Computed values

| formula | space group | case | method | remark | result |
|---|---|---|---|---|---|
| rock-salt tantalum carbide | - | -1% [111] uniaxial strain | LAK | - | density of states within about 0.2 eV of the Fermi level 0.288 states/eV per atom; mean Fermi velocity 10.44 10⁵ m/s |
| Ge1 Si1 Sn1 | Imm2, No. 44 | - | PBEsol | doubtful | density of states within about 0.2 eV of the Fermi level 0.072 states/eV per atom |
| Ga2 S1 Se1 | - | two-dimensional (2D) nanosheet, under an in-plane biaxial strain of +1% | revPBE | - | computed band gap 2.1 eV |
| cadmium chloride (CdCl2) | - | two-dimensional (2D) nanosheet, uniaxially strained in-plane by +3%, normal to a shortest lattice vector | LDA | - | ionization potential 8.1 eV |